Simulation summary

crystal; symmetry; theory; density [g cm⁻³]; mean nearest-neighbour (NN) spacing [Å]; lattice parameter a [Å]; shortest Sb nearest-neighbor distance [Å]; expt.
Sb; Im-3m; DFT-PBE; 7.424; 3.283; 3.791; 3.283; Sb (rhombohedral, R-3m): density 6.7 g/cm³ (293 K)